Computed values

Q: What does r2SCAN give for Na_i at the Si-terminated core of the 90° Shockley partial of a basal-plane dislocation in SiC in No. 186 (4H polytype, Burgers vector 1/3⟨1-100⟩, line along ⟨11-20⟩, glide plane (0001), core structure: glide set, with the single-period reconstruction, one defect per 12.3 Å of line) (remark: this method missed its lab check in Si; the clean core has a lower form, which was corrected for)?
A: The E$_b$ to the dislocation (E$_b$ > 0 attractive), E$_F$ − E$_{VBM}$ = 0.51 eV is 1.93 eV and the E$_b$ to the dislocation (E$_b$ > 0 attractive), E$_F$ − E$_{VBM}$ = 2.07 eV is 1.94 eV.

Q: What does HSE06 on r²SCAN geometries give for Fe_Ga at the Ga core of the 90° Shockley partial dislocation in GaSb in No. 216 (Burgers vector 1/6⟨112⟩, line along ⟨110⟩, glide plane (111), core structure: glide set, with the double-period reconstruction, one defect per 17.3 Å of line) (remark: the same calculation in r2SCAN missed its lab check in Si; includes the potential of a charged line, which depends on the cell; an electronic state is unsure)?
A: The segregation energy to the dislocation for charge state -1, sign chosen so that positive means attraction is 0.10 eV.